orthorhombic CoPdAs in No. 62 was studied in PBEsol+DMFT, where its largest persistent d-electron local moment in the paramagnet equals 0.089 Bohr magnetons, its instantaneous d-shell moment (maximum over sites) equals 1.384 Bohr magnetons and its quasiparticle mass renormalization equals 1.310. monoclinic Ca<sub>2</sub>NiN<sub>2</sub> in No. 12 (uniaxially strained by +1% along [010], zero transverse strain) was studied in PBEsol+DMFT, where its largest persistent d-electron local moment in the paramagnet equals 0.053 Bohr magnetons and its instantaneous d-shell moment (maximum over sites) equals 1.044 Bohr magnetons. Within PBEsol+DMFT, trigonal WMo<sub>3</sub>S<sub>4</sub>Se<sub>2</sub>Te<sub>2</sub> in No. 156 (P3m1 ordered phase, 0% dissimilar pairs) is found to have a largest persistent d-electron local moment in the paramagnet of 0.024 Bohr magnetons, an instantaneous d-shell moment (maximum over sites) of 1.757 Bohr magnetons and a quasiparticle mass renormalization of 1.010. tetragonal Mn<sub>3</sub>FeAl<sub>4</sub> in No. 123 was studied in PBEsol+DMFT, where its largest persistent d-electron local moment in the paramagnet equals 2.109 Bohr magnetons and its instantaneous d-shell moment (maximum over sites) equals 2.656 Bohr magnetons. Within PBEsol+DMFT, La2Ni4RhB4 in Fmmm is found to have a largest persistent d-electron local moment in the paramagnet of 0.071 Bohr magnetons, an instantaneous d-shell moment (maximum over sites) of 1.253 Bohr magnetons and a quasiparticle mass renormalization of 1.144. tetragonal Ta<sub>4</sub>Mo in No. 87 was studied in PBEsol+DMFT, where its largest persistent d-electron local moment in the paramagnet equals 0.086 Bohr magnetons, its instantaneous d-shell moment (maximum over sites) equals 1.701 Bohr magnetons and its quasiparticle mass renormalization equals 1.011. orthorhombic NbCo<sub>6</sub>Al<sub>5</sub> in No. 65 was studied in PBEsol+DMFT, where its largest persistent d-electron local moment in the paramagnet equals 0.277 Bohr magnetons, its instantaneous d-shell moment (maximum over sites) equals 1.697 Bohr magnetons and its quasiparticle mass renormalization equals 1.533. Within PBEsol+DMFT, tetragonal ZrHf<sub>4</sub>Co in No. 123 (+1.2% [001] uniaxial strain) is found to have a largest persistent d-electron local moment in the paramagnet of 0.432 Bohr magnetons, an instantaneous d-shell moment (maximum over sites) of 1.473 Bohr magnetons and a quasiparticle mass renormalization of 1.215. tetragonal Mn<sub>4</sub>Ni<sub>5</sub> in No. 139 was studied in PBEsol+DMFT (remark: not the ground state), where its largest persistent d-electron local moment in the paramagnet equals 3.598 Bohr magnetons and its instantaneous d-shell moment (maximum over sites) equals 3.743 Bohr magnetons. VWS3Se in P3m1 (at 4 GPa) was studied in PBEsol+DMFT, where its largest persistent d-electron local moment in the paramagnet equals 0.481 Bohr magnetons, its instantaneous d-shell moment (maximum over sites) equals 1.811 Bohr magnetons and its quasiparticle mass renormalization equals 1.462. Within PBEsol+DMFT, monoclinic molybdenum(IV) bromide in No. 12 (+0.8% [001] uniaxial strain) is found to have a largest persistent d-electron local moment in the paramagnet of 0.797 Bohr magnetons, an instantaneous d-shell moment (maximum over sites) of 1.878 Bohr magnetons and a quasiparticle mass renormalization of 1.636. Within PBEsol+DMFT, tetragonal MnPdNiGa in No. 119 (biaxially strained by +2% in the (001) plane) is found to have a largest persistent d-electron local moment in the paramagnet of 3.646 Bohr magnetons and an instantaneous d-shell moment (maximum over sites) of 3.777 Bohr magnetons. rutile nickel(IV) oxide was studied in PBEsol+DMFT, where its largest persistent d-electron local moment in the paramagnet equals 0.049 Bohr magnetons and its instantaneous d-shell moment (maximum over sites) equals 1.199 Bohr magnetons. tetragonal Ti<sub>4</sub>CN in No. 119 was studied in PBEsol+DMFT, where its largest persistent d-electron local moment in the paramagnet equals 0.089 Bohr magnetons, its instantaneous d-shell moment (maximum over sites) equals 1.573 Bohr magnetons and its quasiparticle mass renormalization equals 1.190. Within PBEsol+DMFT, H-phase Ti<sub>2</sub>AlC (-2% [0001] uniaxial strain) is found to have a largest persistent d-electron local moment in the paramagnet of 0.076 Bohr magnetons, an instantaneous d-shell moment (maximum over sites) of 1.554 Bohr magnetons and a quasiparticle mass renormalization of 1.101. Within PBEsol+DMFT, monoclinic Ba<sub>2</sub>Rh<sub>2</sub>Zn in No. 15 is found to have a largest persistent d-electron local moment in the paramagnet of 0.030 Bohr magnetons, an instantaneous d-shell moment (maximum over sites) of 0.959 Bohr magnetons and a quasiparticle mass renormalization of 1.067. Within PBEsol+DMFT, cubic BaSrTiRuO<sub>6</sub> in No. 216 (+1.5% [111] uniaxial strain) is found to have a largest persistent d-electron local moment in the paramagnet of 1.571 Bohr magnetons and an instantaneous d-shell moment (maximum over sites) of 2.001 Bohr magnetons. Within PBEsol+DMFT, Fe6InGe in P4/mmm is found to have a largest persistent d-electron local moment in the paramagnet of 1.911 Bohr magnetons and an instantaneous d-shell moment (maximum over sites) of 2.372 Bohr magnetons. Within PBEsol+DMFT, trigonal NbMoSi<sub>2</sub>C<sub>4</sub> in No. 156 is found to have a largest persistent d-electron local moment in the paramagnet of 0.177 Bohr magnetons, an instantaneous d-shell moment (maximum over sites) of 1.741 Bohr magnetons and a quasiparticle mass renormalization of 1.118. trigonal Fe<sub>7</sub>Pd<sub>2</sub> in No. 164 was studied in PBEsol+DMFT, where its largest persistent d-electron local moment in the paramagnet equals 2.420 Bohr magnetons and its instantaneous d-shell moment (maximum over sites) equals 2.683 Bohr magnetons. Ba2TaNbO6 in P4/mmm was studied in PBEsol+DMFT, where its largest persistent d-electron local moment in the paramagnet equals 0.368 Bohr magnetons, its instantaneous d-shell moment (maximum over sites) equals 1.571 Bohr magnetons and its quasiparticle mass renormalization equals 1.281. Within PBEsol+DMFT, monoclinic lithium chromite in No. 12 is found to have a largest persistent d-electron local moment in the paramagnet of 2.872 Bohr magnetons and an instantaneous d-shell moment (maximum over sites) of 3.023 Bohr magnetons. Within PBEsol+DMFT, Hf4NbC4 in I4/m (-3% biaxial strain in the (001) plane) is found to have a largest persistent d-electron local moment in the paramagnet of 0.150 Bohr magnetons, an instantaneous d-shell moment (maximum over sites) of 1.658 Bohr magnetons and a quasiparticle mass renormalization of 1.048. hexagonal Co<sub>5</sub>Al in No. 189 (at a pressure of 8 GPa) was studied in PBEsol+DMFT, where its largest persistent d-electron local moment in the paramagnet equals 0.551 Bohr magnetons, its instantaneous d-shell moment (maximum over sites) equals 1.510 Bohr magnetons and its quasiparticle mass renormalization equals 1.840. trigonal V<sub>2</sub>Pt<sub>3</sub>S<sub>4</sub>Se<sub>6</sub> in No. 156 was studied in PBEsol+DMFT, where its largest persistent d-electron local moment in the paramagnet equals 1.406 Bohr magnetons, its instantaneous d-shell moment (maximum over sites) equals 2.109 Bohr magnetons and its quasiparticle mass renormalization equals 2.192. B20 RuGe in No. 198 was studied in PBEsol+DMFT, where its largest persistent d-electron local moment in the paramagnet equals 0.081 Bohr magnetons and its instantaneous d-shell moment (maximum over sites) equals 1.468 Bohr magnetons. Within PBEsol+DMFT, tetragonal Ir<sub>4</sub>CoAl<sub>5</sub> in No. 123 (biaxially strained by +2.4% in the (001) plane) is found to have a largest persistent d-electron local moment in the paramagnet of 0.313 Bohr magnetons, an instantaneous d-shell moment (maximum over sites) of 1.362 Bohr magnetons and a quasiparticle mass renormalization of 1.431. Within PBEsol+DMFT, tetragonal TiCoIrAl in No. 93 (lattice parameters set to TiCoNiAl values) is found to have a largest persistent d-electron local moment in the paramagnet of 0.464 Bohr magnetons, an instantaneous d-shell moment (maximum over sites) of 1.570 Bohr magnetons and a quasiparticle mass renormalization of 1.624. cubic ZnCuAl<sub>4</sub>O<sub>8</sub> in No. 216 was studied in PBEsol+DMFT, where its largest persistent d-electron local moment in the paramagnet equals 0.947 Bohr magnetons and its instantaneous d-shell moment (maximum over sites) equals 0.975 Bohr magnetons. orthorhombic Hf<sub>3</sub>NbO<sub>8</sub> in No. 65 (-2% [001] uniaxial strain) was studied in PBEsol+DMFT, where its largest persistent d-electron local moment in the paramagnet equals 0.935 Bohr magnetons and its instantaneous d-shell moment (maximum over sites) equals 1.482 Bohr magnetons. MnSi in Pm-3m was studied in PBEsol+DMFT, where its largest persistent d-electron local moment in the paramagnet equals 0.383 Bohr magnetons, its instantaneous d-shell moment (maximum over sites) equals 1.850 Bohr magnetons and its quasiparticle mass renormalization equals 1.432. Within PBEsol+DMFT, NiCo3 in P4/nmm is found to have a largest persistent d-electron local moment in the paramagnet of 0.821 Bohr magnetons, an instantaneous d-shell moment (maximum over sites) of 1.623 Bohr magnetons and a quasiparticle mass renormalization of 2.152.